First-principles data

DFT (PBEsol) run on magnesium zinc oxide (MgZnO2) (Cm), neutral O vacancy (VO) (site 5 of 6), 24-atom cell, from the pure elements finished: formation energy = 4.37 eV
DFT (PBE) run on Ti2CN (P4/mmm), neutral N vacancy, 32-atom cell, from the pure elements finished: formation energy = 2.65 eV
SevenNet-l3i5 (machine-learned potential) run on Sn4Si4C5Ge3 (Pm), neutral Ge-on-Si antisite defect (GeSi) (site 2 of 4), 32-atom cell, from the pure elements finished: formation energy = 0.74 eV
DFT (PBE) run on TiSiC2 (R3m), neutral C-on-Si antisite defect (CSi), 28-atom cell, from the pure elements finished: formation energy = 4.27 eV
DFT (PBEsol) run on Ga5AlP2As4 (Pm), neutral Al-on-P antisite (next to 1 Al and 3 Ga), 24-atom cell, from the pure elements finished: formation energy = 2.76 eV
PET-OMat-S (machine-learned potential) run on epsilon-HfH2 (I4/mmm), neutral interstitial N (N_{i}), 24-atom cell, H-rich finished: formation energy = -0.78 eV
RPBE run on AlGa3N2As2 (Cmm2), neutral Ga vacancy (VGa) (site 2 of 2), 32-atom cell, from the pure elements (remark: doubtful: it includes the strain energy of another functional's geometry) finished: formation energy = 0.45 eV
DFT-LDA run on Mo4Se7Te (P3m1), neutral Se vacancy (VSe) (site 5 of 7), 36-atom cell, from the pure elements (remark: doubtful: it includes the strain energy of another functional's geometry) finished: formation energy = 3.09 eV